Formula  Space group  System  Functional  Remark  Substitution energy [eV]
HfZrO4  I-4m2  Sc substituting for Hf, 1 in 5  PBE  doubtful: it includes the strain energy of another functional's geometry  2.85